Computed values

| Compound | Symmetry | System | Functional | Remark | Result |
|---|---|---|---|---|---|
| CuCdS2 | P-4m2 | - | r2SCAN | doubtful: it includes the strain energy of another functional's geometry | formation energy -0.45 eV per atom |
| Bi2Cr2O7 | Fd-3m | - | r2SCAN | - | magnetic moment 0.69 μB per atom |
| NbSTe | R3m | - | r2SCAN+rVV10 | - | density of states within about 0.2 eV of the Fermi level 0.983 states/eV per atom; mean Fermi velocity 2.075 10⁵ m/s |
| AlBN2 | Pmmn | at a pressure of 3 GPa | rev-vdW-DF2 | - | lattice constant a 2.761 Å; lattice constant b 5.150 Å; lattice constant c 5.057 Å; density 3.038 g/cm³; mean distance to the nearest neighbour 1.558 Å; shortest distance from N to its first shell of neighbours 1.460 Å |